Simulation summary

## Pt(111)/w-Al0.67Sc0.33N(0001)/Pt(111) capacitor in short circuit, 8 cation planes thick, ordered alloy with zigzag chains of the rarer cation, fcc Pt strained to fit the film, single domain, with 1 N added for each outermost cation at its top interface, polarized away from the top interface, planes counted from the interface that the polarization points away from
r2SCAN+rVV10 results
remark: not checked against measurements; an interface reacted
mean cation Bader charge in cation plane 1: 2.21 e
mean cation Bader charge in cation plane 2: 2.24 e
mean cation Bader charge in cation plane 3: 2.23 e
mean cation Bader charge in cation plane 4: 2.23 e
mean cation Bader charge in cation plane 5: 2.23 e
mean cation Bader charge in cation plane 6: 2.23 e

## short-circuited Mo(110)/Hf0.5Zr0.5O2(001)/Mo(110) capacitor with a polar Pca2_1 film, 8 cation planes thick, ordered alloy, bcc Mo strained to fit the film, abrupt single-domain model, polarization counted from cubic fluorite, with 1/2 O added for each outermost cation at its top interface, polarized toward the top interface, planes counted from the interface that the polarization points away from
r2SCAN+rVV10 results
remark: not checked against measurements
mean cation Bader charge in cation plane 1: 2.45 e
mean cation Bader charge in cation plane 2: 2.67 e
mean cation Bader charge in cation plane 3: 2.67 e
mean cation Bader charge in cation plane 4: 2.67 e
mean cation Bader charge in cation plane 5: 2.67 e
mean cation Bader charge in cation plane 6: 2.67 e